{"formula": "Al2AsPSe8", "sg": "C2, monoclinic", "xc": "HSE06+D3(BJ)", "mean electron mass [m_e]": 0.55}